Computed values

## CaSc2HfO6 (space group R3)
r2SCAN results
ΔEf: -3.71 eV atom⁻¹

## AgZrIO6 (space group P312)
HSE06+D3 results
ΔEf: -1.06 eV atom⁻¹

## Tl2CaThTe4 (space group I-42m, no. 121)
r2SCAN+rVV10 results
ΔEf: -0.96 eV atom⁻¹

## KPt2S3 (space group R-3m, no. 166)
r2SCAN+rVV10 results
ΔEf: -0.78 eV atom⁻¹

## ThHfO4 (space group I4_1/a, no. 88)
r2SCAN+rVV10 results
ΔEf: -3.98 eV atom⁻¹

## OsPS (space group P2_1/c, no. 14)
PBE results
ΔEf: -0.48 eV atom⁻¹

## LiCuFe2Te4 (space group I-42m, no. 121)
r2SCAN+rVV10 results
ΔEf: -0.22 eV atom⁻¹

## MgPd2Al (space group Fm-3m)
r2SCAN results
ΔEf: -0.84 eV atom⁻¹

## TmIr4B4 (space group P4_2/n, no. 86)
PBE results
ΔEf: -0.54 eV atom⁻¹

## Cs2SnSiI6 (space group I4/m)
r2SCAN+rVV10 results
ΔEf: -0.92 eV atom⁻¹

## UTa3C2N2 (space group P-6m2)
r2SCAN results
ΔEf: -1.05 eV atom⁻¹

## Nb5Al4C8 (space group R-3m)
r2SCAN results
ΔEf: -0.42 eV atom⁻¹